First-principles data

monoclinic P21/c HfO2 with 9.38% cation-site Mn doping and 4.69% of O sites vacant for charge compensation (relaxed lattice parameters and positions (zero stress), one Hf29Mn3O61 SQS, no configurational averaging) was studied in r²SCAN+rVV10, where its mean Bader charge of Mn equals 1.52 e, its mean Bader charge of Hf equals 2.71 e and its mean Bader charge of O equals -1.36 e.

Within r²SCAN+rVV10, monoclinic P21/c Hf0.5Zr0.5O2 with 9.38% cation-site Mn doping and 4.69% of O sites vacant for charge compensation (relaxed lattice parameters and positions (zero stress), one Zr15Hf14Mn3O61 SQS, no configurational averaging) is found to have a mean Bader charge of Mn of 1.52 e, a mean Bader charge of Hf of 2.71 e, a mean Bader charge of Zr of 2.68 e and a mean Bader charge of O of -1.35 e.

Pca2₁ Hf0.5Zr0.5O2 with 6.25% Mn on cation sites, compensated by vacancies on 3.12% of O sites (relaxed lattice parameters and positions (zero stress), one Hf15Zr15Mn2O62 SQS, no configurational averaging) was studied in r²SCAN+rVV10, where its mean Bader charge of Mn equals 1.50 e, its mean Bader charge of Hf equals 2.72 e, its mean Bader charge of Zr equals 2.68 e and its mean Bader charge of O equals -1.36 e.

Within r²SCAN+rVV10, tetragonal (P42/nmc) ZrO2 with Mn on 6.25% of the cation sites and compensating vacancies on 3.12% of the O sites (stress-free, one quasi-random Zr30Mn2O62 cell) is found to have a mean Bader charge of Mn of 1.53 e, a mean Bader charge of Zr of 2.69 e and a mean Bader charge of O of -1.35 e.